DFT results

DD-PBE0 run on NbVO5 [Ama2] finished: calculated lowest direct band-gap energy E_dir = 4.654 eV
HSE06 run on LaSi₂Sb [P4/mmm, tetragonal] finished: largest normal-mode wavenumber at the simulation cell's Brillouin-zone center = 227.0 cm⁻¹
PBE0 run on Mg2ZnCdTi2O8 [Imm2] finished: calculated E_gap = 4.71 eV
LDA run on In₅Al₂As₅Sb₂ [R3m, rhombohedral] (remark: doubtful: it includes the strain energy of another functional's geometry) finished: heat of formation = -0.19 eV atom⁻¹
PET-OMAD-S (machine-learned potential) run on Cd₂Mg₂STe₃ [P3m1, trigonal] finished: heat of formation = -0.68 eV atom⁻¹
r2SCAN run on Ru₅TiSi₄ [P4/mmm, tetragonal] finished: heat of formation = -0.70 eV atom⁻¹
r2SCAN run on BaSr3Al8 [P3m1] finished: ρ_ab (phonon-limited, 300 K) = 29.35 μΩ·cm, ρ_c (phonon-limited, 300 K) = 44.73 μΩ·cm, EPC constant λ = 0.497, electron mean free path at 300 K = 5.894 nm
PBEsol run on Mg₂HfZr₃In₆ [I4mm, tetragonal], at 1.5 GPa finished: density of states within about 0.4 eV of the Fermi energy = 0.547 states/eV per atom